First-principles data

crystal, symmetry, theory, result
Ba(OH)I·4H2O, No. 2, r²SCAN+rVV10, energy above hull 0.0 meV/atom; cohesive energy 3.77 eV/atom; density 3.07 g/cm³; formation energy with spin-orbit coupling -1.336 eV/atom
C14H10O2N2Br2, No. 2, r²SCAN+rVV10, energy above hull 337 meV/atom; cohesive energy 5.06 eV/atom; density 2.03 g/cm³